Calculated properties

A surface Ru atom (bonded to 9 Ru, and to Si of the adsorbate; level with the adsorbate-free surface's top heavy atom) beside the adsorbed product of the step SiMe3(NMe2) → SiMe3* + NMe2* on clean Ru(0001) (adsorption density 0.99 nm⁻²) was studied in r²SCAN ΔSCF on r²SCAN+rVV10 geometries (remark: its lab check passed, but had no case like this; the product may have lower forms), where its initial-state contribution to the substrate-referenced ruthenium 3d5/2 binding-energy shift equals -0.41 eV and its ΔBE_final(Ru 3d5/2) vs. substrate peak equals -0.02 eV.